Calculated properties

formula & case & functional & remark & result \\
\hline
gaseous CoCl(OH) & name: chloro(hydroxo)cobalt & binary-encounter-Bethe (BEB) theory on Hartree-Fock orbitals with an ωB97M-V threshold & not checked against measurements; Hartree-Fock's electronic state may differ from DFT's & σ$_{ion}$ (total, electron impact, 12 eV) 0.279 Å²; σ$_{ion}$ (total, electron impact, 15 eV) 1.19 Å²; σ$_{ion}$ (total, electron impact, 20 eV) 2.87 Å²; σ$_{ion}$ (total, electron impact, 30 eV) 5.22 Å²; σ$_{ion}$ (total, electron impact, 50 eV) 7.33 Å²; σ$_{ion}$ (total, electron impact, 70 eV) 7.93 Å² \\
gas-phase dissociative electron attachment e⁻ + RuCpEt(CO)2 → RuCpEt(CO)⁻ (rearranged) + CO & - & ωB97M-V//ωB97X-D3(BJ) & not checked against measurements & thermochemical threshold at 0 K 0.68 eV \\